(11-2) monoclinic Cs2PbTe3 surface (space group C2/m) by r2SCAN+rVV10 → surface energy 0.2 J/m²
(111) monoclinic Rh2Pt5 surface (space group C2/m) by r²SCAN → surface energy 2.1 J/m²
(10-11) rhombohedral In2Ti5N3 surface (space group R-3m) by r²SCAN → surface energy 1.7 J/m²
Nb2NiSi2 (space group C2/m), (31-1) surface, no spin by r²SCAN → surface energy 2.2 J/m²
(11-2) monoclinic NbRh surface (space group P2/m) by r²SCAN → surface energy 2.3 J/m²
(20-3) monoclinic Sc5O7 surface (space group C2/m) by r²SCAN → surface energy 1.1 J/m²
(110) tetragonal Mg2ZrSn surface (space group P4/mmm) by r²SCAN → surface energy 1.2 J/m²
(021) monoclinic Pb4MnSn11Te16 surface (space group Cm) by r2SCAN+rVV10 → surface energy 0.3 J/m²